monoclinic Sc₂Pt₂Ga₃Si (space group No. 8) / r2SCAN meta-GGA / resistivity times mean free path along worst axis 39.7 ×10⁻¹⁶ Ω m²
orthorhombic La₆Au₅Zn (space group No. 71) / r2SCAN meta-GGA / energy of formation -0.75 eV per atom
C6H13Cl2Fe2NO11 (space group Cc) / r2SCAN+U+rVV10 / effective density of valence states at 300 K 4.6e+20 per cm³ / distance to the next valence band of its spin 0.00 eV / distance to the valence top of the other spin 0.05 eV
monoclinic RbHfSe₂F (space group No. 11) / r2SCAN+rVV10 / quadrupole coupling size (Hf) 1255 MHz / highest NQR line (Hf) 269 MHz / field gradient Vzz (F) 3.81 ×10²¹ V/m² / field gradient's asymmetry (F) 0.08
tetragonal Y₂NiPt₃Ge₄ (space group No. 115) / r2SCAN meta-GGA / interband ε2 (3 eV) 9.8 / interband ε2 (5 eV) 7.7
Hg2AsF6 (space group C2/m) / r2SCAN+rVV10 / elastic constant (C46) 1.3 GPa
triclinic C₁₅H₁₀BrFO₃S (space group No. 2) / HSE06 hybrid DFT / computed band gap 4.14 eV
tetragonal La₂MnGa₁₀ (space group No. 139) / r2SCAN meta-GGA / energy of formation -0.46 eV per atom
eta-carbide W₄Co₂C / r2SCAN meta-GGA / elastic constant (C11) 552 GPa / elastic constant (C12) 212 GPa / elastic constant (C44) 152 GPa
Ba4N2BrCl (space group R-3m) / r2SCAN+rVV10 / quadrupole coupling size (Br) 38.1 MHz / highest NQR line (Br) 19.0 MHz / field gradient Vzz (Cl) 1.07 ×10²¹ V/m² / field gradient's asymmetry (Cl) 0.00 / quadrupole coupling size (Cl) 2.11 MHz / highest NQR line (Cl) 1.06 MHz
orthorhombic Dy₂Al₃Ge₄ (space group No. 64) / r2SCAN meta-GGA (remark: metallic, and in good metals electrons carry most of the heat) / bulk over shear modulus 1.95 / longitudinal sound speed 4.57 km/s / transverse sound speed 2.52 km/s / mean sound speed 2.81 km/s / Debye temperature 313 K / minimum lattice thermal conductivity 0.75 W/(m K)
tetragonal HfZrO₄ (space group No. 109) / r2SCAN meta-GGA / field gradient Vzz (Hf) 15.4 ×10²¹ V/m² / field gradient's asymmetry (Hf) 0.04 / quadrupole coupling size (Hf) 1253 MHz / highest NQR line (Hf) 268 MHz / field gradient Vzz (Zr) 6.01 ×10²¹ V/m² / field gradient's asymmetry (Zr) 0.02
orthorhombic SrLaAg₂ (space group No. 38) / r2SCAN meta-GGA / interband ε2 (3 eV) 5.7 / interband ε2 (5 eV) 3.9
orthorhombic MnSO₃·3H₂O (space group No. 19) / r2SCAN+U+rVV10 / mean spins with what they induce (Mn) 5 μB
orthorhombic TiCu₃Al (space group No. 63) / r2SCAN meta-GGA / shear modulus 63.4 GPa / Young's modulus 167 GPa / Poisson ratio 0.32 / density 6.79 g/cm³ / hydrostatic bulk modulus 151 GPa / universal anisotropy index 2.5
Ac2FeN3 (space group Immm) / r2SCAN meta-GGA / energy of formation -1.02 eV per atom
trigonal MgTiPd₂Ga₂ (space group No. 164) / r2SCAN meta-GGA / wavelength (dip in reflectance) 460 nm / reflectance (dip in reflectance) 46 %
rhombohedral K₃Na₃CoBr₈ (space group No. 166) / r2SCAN+U+rVV10 / energy above hull 34 meV/atom / density 3.18 g/cm³
orthorhombic MgHfB₄ (space group No. 71) / r2SCAN meta-GGA / quadrupole coupling size (Hf) 818 MHz / highest NQR line (Hf) 159 MHz / field gradient Vzz (B) 0.87 ×10²¹ V/m² / field gradient's asymmetry (B) 0.01 / quadrupole coupling size (B) 0.855 MHz / highest NQR line (B) 0.427 MHz
orthorhombic La₃Pt₂Ge₃ (space group No. 63) / r2SCAN meta-GGA / colour CIELAB (L*) 72 / colour CIELAB (a*) 2 / colour CIELAB (b*) 3 / colour CIELAB (C*) 4
cubic MgNi₂Ga (space group No. 225) / r2SCAN meta-GGA / interband ε2 (3 eV) 8.3 / interband ε2 (5 eV) 6.8
Ba2AgAu3Ge4 (space group P-4m2) / r2SCAN meta-GGA / electrons per atom (filled shells, Ba 5p) 6.0 / band centre from the Fermi level (filled shells, Ba 5p) -13.35 eV / electrons per atom (filled shells, Ag 4d) 9.8 / band centre from the Fermi level (filled shells, Ag 4d) -4.89 eV / electrons per atom (filled shells, Au 5d) 9.6 / band centre from the Fermi level (filled shells, Au 5d) -4.93 eV
cubic Cr₆RuSi (space group No. 200) / r2SCAN meta-GGA / states at the Fermi level 0.20 per eV per atom
rhombohedral ScTi₂Mn₉ (space group No. 166) / r2SCAN meta-GGA / electrons per atom (filled shells, Sc 3d) 1.9 / band centre from the Fermi level (filled shells, Sc 3d) -1.77 eV / electrons per atom (filled shells, Ti 3d) 2.9 / band centre from the Fermi level (filled shells, Ti 3d) -1.47 eV / electrons per atom (filled shells, Mn 3d) 5.7 / band centre from the Fermi level (filled shells, Mn 3d) -2.89 eV
rhombohedral Tm (space group No. 166) / r2SCAN meta-GGA / states at the Fermi level per eV per atom of its element (Tm 5d) 0.62
Mg2Pd5GeSi2 (space group P4/mbm) / r2SCAN meta-GGA / interband ε2 (3 eV) 8.0 / interband ε2 (5 eV) 6.6
orthorhombic TaNbRhCu (space group No. 47) / r2SCAN meta-GGA / permittivity at 633 nm (ε1) -16 / permittivity at 633 nm (ε2) 26
hexagonal La₃Pt₂ZnIn₃ (space group No. 189) / r2SCAN meta-GGA / elastic constant (C11) 122 GPa / elastic constant (C12) 48.3 GPa / elastic constant (C13) 69.0 GPa / elastic constant (C33) 125 GPa / elastic constant (C44) 45.9 GPa
triclinic Ba₃Sr(C₂O₄)₄ (space group No. 1) / r2SCAN meta-GGA / elastic constant (C24) 0.3 GPa / elastic constant (C25) 1.2 GPa / elastic constant (C26) 1.1 GPa / elastic constant (C34) 1.6 GPa / elastic constant (C35) -2.5 GPa / elastic constant (C36) -3.7 GPa
rhombohedral Cs₂CdU₃S₈ (space group No. 160) / r2SCAN+rVV10 / net moment 0.43 μB per atom
YPtZn11 (space group C2/m) / r2SCAN meta-GGA / volume 15.3 Å³ per atom
triclinic C₂₀H₂₄N₂O₁₄Rb₂ (space group No. 2) / r2SCAN+rVV10 shifted to the HSE06 gap / refractive index at long wavelengths 1.77 / electronic permittivity 3.12 / refractive index at 589 nm 1.88 / birefringence at long wavelengths 0.351 / birefringence at 589 nm 0.526 / onset of direct absorption at 1 per μm 2.83 eV